| formula | symmetry | case | functional | softest optical mode frequency at q = 0 (negative if unstable) [1/cm] |
|---|---|---|---|---|
| AlInGa4As6 | Cm | +1.2% biaxial strain in the (001) plane | MACE-MPA-0 (machine-learned potential) | 52.98 |